Formula	Space group	System	Method	Result
3R-tungsten diselenide	R3m	$\mathrm{O_{Se}}$ center, Wyck. 3a, frac. coords. 0 0 0.25, most defect-favoring growth limit	r²SCAN+rVV10 with HSE06 band edges	E$_{form}$ at the VBM (q = 0) 0.66 eV
rock-salt YTe	Fm-3m	neutral Te vacancy, Te-rich	r²SCAN+rVV10	ΔE$_{f}$ 3.31 eV